Compound, Space group, Case, Theory, Remark, Result
cubic BAs, "F-43m, No. 216", "under (111)[1-10] shear, all other stress components relaxed", HSE06 on r2SCAN geometries, the same calculation in r2SCAN missed its lab check, ideal shear strength (estimated at r2SCAN's peak strain) 24.2 GPa
hexagonal Ti2AlN, "P63/mmc, No. 194", "MAX phase, relaxed shear along [1-100] on (0001)", PBEsol, the same calculation in r2SCAN missed its lab check, ideal shear strength (first peak of the true stress) 12.0 GPa
InP, "F-43m, No. 216", "ordered alloy formed by replacing 1 out of every 8 In atoms with Ge, In7GeP8 (F-43m), uncharged cell, pure shear stress on (111) along [11-2], other stresses zero", r2SCAN, not checked against measurements; earlier instabilities weren't tested, ideal shear strength (first peak of the true stress) 3.89 GPa; engineering shear strain at the peak stress 38.5 %; change in the ideal shear strength from the pure host's -18.3 %
hexagonal CdS, "P63mc, No. 186", "WZ, (0001)[2-1-10] shear loading, other σ_ij = 0", HSE06 on r2SCAN geometries, the same calculation in r2SCAN missed its lab check, ideal shear strength (estimated at r2SCAN's peak strain) 3.24 GPa